Task: estimate the r2SCAN, from the elastic constants result for Al2GeTe (I-42d, No. 122).
Answer: longitudinal sound speed of a polycrystal 5.02 km/s, shear sound speed of a polycrystal 2.88 km/s and Debye temperature from the elastic constants 316 K